[MACE-MPA-0 (machine-learned potential)] TiTaCu(1 0 0) surface [#129], 9.5 Å thick film: surface energy γ = 2.04 J m-2
[DFT (LDA)] Ca2SbAt [#166], V_At[0], periodic cell with 28 atoms (remark: doubtful: the moment doesn't fit the electron count, so bands are partly filled on this k-mesh): net μ_spin per cell = 0.750 Bohr magnetons, maximum local spin moment = 0.123 Bohr magnetons
[r²SCAN+rVV10] ScCo2NiC [P4/mmm], neutral Co-on-Ni antisite, 30-atom cell, from the pure elements: defect formation energy = 0.16 eV
[DFT-PBEsol] Cr2Pd2C [R-3m]: atomic volume = 11.5 Å^3/atom
[DFT-PBEsol] HfTiNi2Cu2In2 [#115], Ti_Ni[0], periodic cell with 32 atoms: average DOS within approximately ±0.4 eV of the Fermi level = 0.551 states/eV per atom, electron spin polarization in an energy window around E_F = -1.88 %, net μ_spin per cell = 2.717 Bohr magnetons, maximum local spin moment = 1.188 Bohr magnetons
[DFT-PBEsol] LaSb2(0 1 0) surface [#14], 10.9 Å thick film: surface energy γ = 0.73 J m-2
[DFT-HSE06] Hf3Si2(1 0 0) surface [#127], 10.5 Å thick film: average DOS within approximately ±0.2 eV of the Fermi level = 0.586 states/eV per atom
[DFT-PBEsol] GaAlSe3, V_Al[0] in a sheet, periodic cell with 60 atoms (remark: doubtful: the cell isn't fully relaxed): vacuum work function = 6.00 eV
[SevenNet-0 (machine-learned potential)] L12 FePd3 [Pm-3m], As substituting for Fe, 1 in 8: substitutional energy = -0.76 eV
[BEEF-vdW] Cu4MnTe4(0 0 1) surface [#121], 5.9 Å thick film: magnetization M = 0.37 Bohr magnetons per atom
[BEEF-vdW] Ca2TiPt3Si4 [P-4m2], neutral Si interstitial, 30-atom cell: average DOS within approximately ±0.4 eV of the Fermi level = 0.475 states/eV per atom
[N12] Mg3HgZn2Te6 [#156], V_Zn[0] (site 2 of 2), periodic cell with 36 atoms (remark: doubtful: the moment doesn't fit the electron count, so bands are partly filled on this k-mesh): net μ_spin per cell = 1.276 Bohr magnetons, maximum local spin moment = 0.146 Bohr magnetons
[MS-PBEl] Pt5NiCu6 [Immm], neutral Pt vacancy (site 3 of 3), 36-atom cell, from the pure elements (remark: doubtful: it includes the strain energy of another functional's geometry): defect formation energy = 1.75 eV
[DFT-r2SCAN] Mg3ZrPt2(1 1 0) surface [#26], 11.2 Å thick film: average nearest-neighbor distance ⟨d_NN⟩ = 2.659 Å, distance between the top and bottom atomic planes of the slab = 10.00 Å, separation of the closest pair of atoms = 2.561 Å
[BLYP] MgCd5Te6 [#115], P_Te (site 1 of 3), substituted fraction x = 1/12 (remark: doubtful: it includes the strain energy of another functional's geometry): substitutional energy = 1.62 eV
[SevenNet-l3i5 (machine-learned potential)] Hf3Si3N8 [#5], V_Si[0] (site 2 of 2), 28-atom supercell, referenced to the pure elements (remark: doubtful: the cell, or its vacuum, may be too small for this result): defect formation energy = 6.05 eV
[DFT-r2SCAN] LaPt2Al3 [#191], V_Pt[0], 36-atom supercell, referenced to the pure elements: defect formation energy = 2.31 eV
[PET-OMat-S (machine-learned potential)] IrPt3Ni3 [#148]: formation energy per atom = -0.02 eV/atom
[DFT-PBEsol] ScOF [Pnma]: calculated widest DOS gap near the Fermi level E_F = 4.997 eV, calculated energy gap between occupied and unoccupied states = 4.997 eV
[DFT-HSE06] Zr6AuAg [I4/mmm], neutral Zr vacancy (next to 12 Zr), 32-atom cell, from the pure elements (remark: doubtful: it includes the strain energy of another functional's geometry): defect formation energy = 3.77 eV
[DFT (LDA)] Sr2Pt2Pd2P3(1 0 0) surface [#119], 8.3 Å thick film: vacuum work function = 3.65 eV
[DFT-r2SCAN] Li2BaSiTe4(1 0 0) surface [#121], 15.0 Å thick film: electron affinity = 4.24 eV
[DFT-r2SCAN] PbSe2 [#140], Ir_Pb, substituted fraction x = 1/8: doped-site bond distance d_avg, averaged over the 8 nearest neighbours = 2.857 Å, change in average atomic volume = -1.484 %
[DFT (LDA)] ScNi2Zn(1 1 0) surface [#123], 6.6 Å thick film (remark: doubtful: it includes the strain energy of another functional's geometry): surface energy γ = 1.61 J m-2